{"compound": "In2Si2O7", "space_group": "C2/m", "system": "at 3 GPa", "method": "DFT-HSE06", "electron band mass [mₑ]": 0.38}
{"compound": "ordered Ta0.5Nb0.5Co2", "space_group": "P-3m1, No. 164", "method": "AM05", "remark": "doubtful", "formation enthalpy [eV atom⁻¹]": -0.22}
{"compound": "Mo2ZrS4Te2", "space_group": "P-3m1, No. 164", "method": "DFT (LDA)", "remark": "doubtful: it includes the strain energy of another functional's geometry", "formation enthalpy [eV atom⁻¹]": -0.89}
{"compound": "UV2", "space_group": "Fd-3m, No. 227", "system": "uniaxial [001] strain of +3%", "method": "r2SCAN+SOC", "V/N [Å^3/atom]": 16.2}
{"compound": "CaMgSn2O6", "space_group": "Pmn21", "method": "DFT-r2SCAN", "electron band mass [mₑ]": 0.34}
{"compound": "ScBr2I", "space_group": "C2/m, No. 12", "system": "ε_biax = +2.4% in the (001) plane", "method": "HSE06+D3", "computed Eg [eV]": 3.70}
{"compound": "Cd3Be5Te8", "space_group": "R3m, No. 160", "method": "PET-MAD-S 1.6 (machine-learned potential)", "lowest zone-center optical phonon frequency (negative if imaginary) [1/cm]": 18.35}
{"compound": "LaYCu2O4", "space_group": "P-3m1, No. 164", "method": "DFT-r2SCAN", "remark": "doubtful", "hole effective mass (harmonic mean over directions) [mₑ]": 3.001}
{"compound": "SbNO", "space_group": "I212121, No. 24", "method": "DFT-HSE06", "computed Eg [eV]": 2.60}
{"compound": "KInP2S7", "space_group": "C2, No. 5", "method": "r2SCAN+D3(BJ)", "electron band mass [mₑ]": 1.72}
{"compound": "AgBSe2", "space_group": "C2/c", "method": "DFT-PBEsol", "computed smallest valence-to-conduction band gap at the same k-point [eV]": 1.321}
{"compound": "BaAuCu2", "space_group": "R-3m, No. 166", "method": "DFT-r2SCAN", "θD from elastic constants [K]": 165.8}